1. YLaBr3Cl3 (P3, trigonal), superlattice period 2 + 2: MACE-MPA-0 (machine-learned potential) K0 19 GPa
2. C15 ZrV2 (Fd-3m): WC computed energy band gap 0.00 eV; vs expt.: band gap = 0 eV (a metal, no gap)
3. CsCl-type CsBr (Pm-3m): LDA (remark: doubtful) hole effective mass mh* harmonically averaged over directions 0.997 m_0
4. Sn2SeS (Pmc21, orthorhombic), superlattice period 1 + 1: rev-vdW-DF2 crystal density 5.538 g/cm3, nearest-neighbor distance averaged over all atoms 2.693 Å, lattice parameter along the a axis 4.110 Å, lattice constant b 4.416 Å, unit-cell parameter c 11.52 Å, mean S–neighbor distance (3 nearest neighbors) 2.684 Å
5. Janus SnSSe: PET-MAD-S 1.6+D3(BJ) (machine-learned potential) cell volume per atom 24.4 Å^3/atom
6. Li6O2BrCl (P4/mmm, tetragonal), superlattice period 2 + 2: PBEsol formation enthalpy -1.82 eV/atom
7. LiCuTa2O6 (R32), 1 + 1 superlattice: PBE me* 0.63 m_0
8. WRe3 (P-6m2): WC density of states within about 0.4 eV of the Fermi energy 0.965 states/eV per atom
9. GaAlSc2O6 (R3, rhombohedral): PBE crystal density 4.446 g/cm3, nearest-neighbor distance averaged over all atoms 1.955 Å, lattice parameter along the a axis 5.171 Å, unit-cell parameter c 13.68 Å, mean Sc–neighbor distance (6 nearest neighbors) 2.136 Å
10. AlScB2N4 (P3m1, trigonal), superlattice period 2 + 2: PBEsol formation enthalpy -0.92 eV/atom
11. AsSI (Pnma, orthorhombic): PBE0@PBE computed energy band gap 2.76 eV
12. AuCu3-type ThSn3 (Pm-3m): LDA density of states within about 0.4 eV of the Fermi energy 0.727 states/eV per atom
13. SnCsClIBr (Pmmm, orthorhombic), superlattice period 1 + 1: r2SCAN hole effective mass mh* harmonically averaged over directions 0.360 m_0
14. Nb2ZrHfN4 (Pmm2, orthorhombic), superlattice period 1 + 1: PET-OMat-S (machine-learned potential) shear modulus (VRH average) 145.5 GPa, Young's modulus E in the Hill approximation 372.1 GPa, Poisson's ratio from the Hill-averaged bulk and shear moduli 0.278, polycrystalline longitudinal sound velocity 7.118 km s⁻¹, transverse elastic wave velocity in the polycrystal 3.945 km s⁻¹, Debye temperature from elastic constants 582.1 K
15. GaAlPSb (Pm, monoclinic), superlattice period 1 + 1: PET-OMat-S (machine-learned potential) K0 57 GPa
16. Ga2In2P2SbAs (P3m1, trigonal), superlattice period 2 + 2: rSCAN computed energy band gap 0.15 eV